Simulation summary

## amorphous InGaZnO4 of low density (4.75 g/cm³), O atom (bonded to 1 Ga and 2 Zn; 3.24 Å from the defect) at an O vacancy (charge +2; the missing O was bonded to 1 In, 1 Ga and 1 Zn; nearest metals Zn at 2.0 Å, In at 2.3 Å, Ga at 2.9 Å, Zn at 3.2 Å and Ga at 3.3 Å)
HSE06 on r²SCAN geometries results
remark: such values missed their lab check; a learned potential made the glass
C_Q(¹⁷O): 4.57 MHz

## amorphous In-Ga-Zn oxide (In:Ga:Zn = 1:3:6), O atom (bonded to 1 In and 3 Zn at 1.97 to 2.10 Å), defect-free, quenched sample 1
LAK on r²SCAN geometries results
remark: such values missed their lab check; a learned potential made the glass; the sign means little, as η is near 1
C_Q(¹⁷O): -2.09 MHz

## a-InGaZnO (In:Ga:Zn = 1:1:2), O atom (bonded to 1 In and 3 Zn; 2.61 Å from the defect) at interstitial H (charge -1; as a hydroxyl; nearest metals Zn at 2.3 Å, In at 2.5 Å, In at 2.8 Å, Zn at 2.8 Å and Ga at 3.1 Å)
DFT-r2SCAN results
remark: such values missed their lab check; a learned potential made the glass; it may ionize in a larger cell; metals trap two of the electrons, and in HSE06 such forms are almost never as stable as charge +1; includes a lasting rearrangement of the glass
C_Q(¹⁷O): 1.29 MHz
electric field gradient asymmetry parameter: 0.41

## amorphous In-Ga-Zn oxide (In:Ga:Zn = 10:1:1), O atom (bonded to 3 In; 3.37 Å from the defect) at an O vacancy (charge 0; the missing O was bonded to 4 In; nearest metals In at 1.7 Å, In at 2.3 Å, In at 2.6 Å, In at 2.7 Å and Ga at 3.4 Å)
DFT-r2SCAN results
remark: such values missed their lab check; a learned potential made the glass; it may ionize in a larger cell
C_Q(¹⁷O): 4.79 MHz
electric field gradient asymmetry parameter: 0.64